Simulation summary

r2SCAN+rVV10 predicts that a parallel bilayer of H-MoTe2 with its upper layer shifted 5/12 of the cell's long diagonal from AbA AbA stacking (at +2% biaxial strain, sites lettered from the bottom, anions in capitals, AbA BcB is at 1/3) (remark: not checked against measurements) has a ΔE_tot w.r.t. AbA BcB stacking of 11.81 meV per unit cell, an interlayer spacing d (between the facing atomic planes) of 3.593 angstrom and an electrostatic potential step Δφ across the slab (vacuum above minus below) of -39.4 mV.
HSE06-D3(BJ) on r2SCAN+rVV10 geometries predicts that a bilayer of WSSe (Se-W-S from the bottom) on MoSSe (S-Mo-Se from the bottom) in AbA CaC stacking (sites lettered from the bottom, anions in capitals, strained to a common lattice) (remark: not checked against measurements; sensitive to the layer spacing, which this method didn't relax) has a ΔE_tot w.r.t. AbA BcB stacking of -1.60 meV per unit cell.
HSE06-D3(BJ) on r2SCAN+rVV10 geometries gives a parallel bilayer of MoSe2 in AbA AbA stacking (at +4% biaxial strain, sites lettered from the bottom, anions in capitals) (remark: not checked against measurements; sensitive to the layer spacing, which this method didn't relax) a ΔE_tot w.r.t. AbA BcB stacking of 152.52 meV per unit cell.
optB86b-vdW predicts that R-stacked 2L-MoS₂ halfway along the sliding coordinate connecting the AbA BcB and AbA CaC states (sites lettered from the bottom, anions in capitals) (remark: not checked against measurements; sensitive to the choice of valence shells) has a ΔE_tot w.r.t. AbA BcB stacking of 15.43 meV per unit cell and an interlayer spacing d (between the facing atomic planes) of 3.153 angstrom.